First-principles data

r2SCAN+D3(BJ)-ATM gives orthorhombic SrTiSi2O7 [Cmcm] (remark: without LO-TO splitting) a highest phonon wavenumber at q = 0 (without LO–TO splitting) of 1258 1/cm.

PBEsol gives rhombohedral LiSc2NbO6 [R3] (under biaxial strain of +3% in the (0001) plane) (remark: without LO-TO splitting) a highest phonon wavenumber at q = 0 (without LO–TO splitting) of 695 1/cm.